orthorhombic hafnium gallium nitride Hf3GaN (Cmcm, No. 63), neutral vacant hafnium site (Va_Hf) (15-fold site), calculated in a cell of 30 atoms by r2SCAN -> greatest distance moved by any host atom 0.208 Å
orthorhombic intermetallic MnFe2Ni3(110) (Amm2, No. 38), 4.9 Å thin film by BLYP -> work function Φ 3.51 eV
monoclinic intermetallic Hf7TiMo6 (Pm, No. 6) by r2SCAN -> density ρ 12.01 g/cm3, average nearest-neighbor distance ⟨d_NN⟩ 2.777 Å, a 7.563 Å, lattice constant b 4.594 Å, c 7.963 Å, β (conventional cell) 110.5 °
PtTa2S4Se2, Cl substituting for Se in a sheet, 1 in 10 by GAM (remark: doubtful: it includes the strain energy of another functional's geometry) -> substitution energy E_sub -0.30 eV
monoclinic cesium iron oxide Cs4Fe2O5 (C2/c, No. 15), substitutional germanium impurity at the iron site (Ge_Fe), 1-in-8 replacement by r2SCAN+rVV10 (remark: not the ground state; doubtful: it includes the strain energy of another functional's geometry) -> substitution energy E_sub -0.67 eV
Y5PtTe4 (I4/mmm) by BEEF-vdW (remark: doubtful: it includes the strain energy of another functional's geometry) -> ΔH_f -1.26 eV/atom
CuBSe2 (Pna21), Te substituting for Se (site 1 of 2), 1 in 16 by vdW-DF-cx (remark: doubtful: it includes the strain energy of another functional's geometry) -> substitution energy E_sub 0.84 eV
Li3Tl2Br5 (C2/m), (010) surface, 4.2 Å film by r2SCAN -> surface energy per unit area 0.18 J m-2
monoclinic niobium titanium carbide NbTi5C6(010) (C2/m, No. 12), 13.8 Å thin film by PET-OMat-S (machine-learned potential) -> surface energy per unit area 3.31 J m-2
hexagonal TiPo(11-20) (P6_3/mmc, No. 194), 5.6 Å thin film by r2SCAN+D3(BJ)+SOC -> DOS near E_F (about ±0.4 eV) 1.000 states/eV per atom
monoclinic Sn3Ge2Si7 (Pm, No. 6) by r2SCAN -> a 7.071 Å, lattice constant b 4.064 Å, c 9.926 Å
monoclinic europium tin fluoride EuSnF7(100) (P2_1, No. 4), 11.8 Å thin film by PBEsol -> surface energy per unit area 0.66 J m-2